Computed values

CaLa2Bi2 in I4/mmm was studied in r2SCAN meta-GGA, where its bulk modulus K equals 46 GPa.
A neutral vacant niobium site in MgNbPt2 in P4/mmm was studied in r2SCAN meta-GGA, where its change in total cell magnetization due to one vacancy equals 0.00 Bohr magnetons.
the (20-1) Gd2PdGe2 surface in C2/m was studied in r2SCAN meta-GGA, where its γ_surf equals 0.96 J m⁻².
the (100) antiperovskite Ti3InN surface was studied in r2SCAN meta-GGA (remark: on the Ti2N side of (100), next to Ti), where its r2SCAN activation energy for dissociation of adsorbed N2 equals 0.83 eV.
Cd4ZnTe5 in I-4 was studied in r2SCAN meta-GGA, where its formation energy from the elements equals -0.57 eV atom⁻¹.
ScAg2Sn in P4/mmm was studied in r2SCAN meta-GGA, where its formation energy from the elements equals -0.28 eV atom⁻¹.
Within r2SCAN meta-GGA, FeTh5Se4 in C2/m is found to have a magnetic moment per atom of 0.00 μ_B/atom.
CeCu6Si2 in P4/mmm was studied in r2SCAN meta-GGA, where its maximum local magnetic moment equals 0.80 Bohr magnetons, its magnetization equals 0.00 T, its abs((N_↑ − N_↓)/(N_↑ + N_↓)) at E_F equals 0.00 % and its min(E_non-FM) − E_FM equals -5 meV per magnetic atom.